Simulation summary

| Crystal | Case | Functional | Remark | Initial-state O 1s binding-energy shift (relative to its element's mean in the defect-free film) [eV] | Initial-state O 1s binding-energy shift (relative to the same atom without the defect) [eV] |
|---|---|---|---|---|---|
| a-InGaZnO₄ (low density, 5.24 g/cc) | O atom (bonded to 2 Ga and 1 Zn; 2.50 Å from the defect) at interstitial H (charge +1; as a hydroxyl; nearest metals In at 2.6 Å, Zn at 2.7 Å, Zn at 2.7 Å, Zn at 2.7 Å and Ga at 3.3 Å) | r2SCAN | not checked against measurements; a learned potential made the glass; without the cell's charged background, about 0.2 eV higher per unit of positive charge; with the core hole its sign may differ | 0.07 | 0.09 |